First-principles data

rVV10 predicts that a neutral Br vacancy (site 2 of 3) in orthorhombic TiBr₂I in Amm2, orthorhombic (supercell size: 32 atoms, reference: pure elements) has an E_f of 2.9 eV.
rVV10 predicts that cubic intermetallic Zr₂Ag₃PdSn₂ in Pn3̄m, cubic (remark: doubtful: it includes the strain energy of another functional's geometry) has an alloy formation enthalpy from the Fm3̄m parent compounds ZrPd₂Sn and ZrAg₂Sn of -0.369 meV per atom.
DFT (PBEsol) gives a (001) slab of orthorhombic intermetallic Mg₂YPd in Cmcm, orthorhombic (slab thickness = 16.5 Å) a γ_surf of 1.0 J/m2.
DFT (PBEsol) predicts that a Li dopant on a Sc site in rocksalt ScS in Fm3̄m, cubic (doped with 12.5% lithium) has a N(E) within ~0.4 eV of EF of 0.431 states/eV per atom.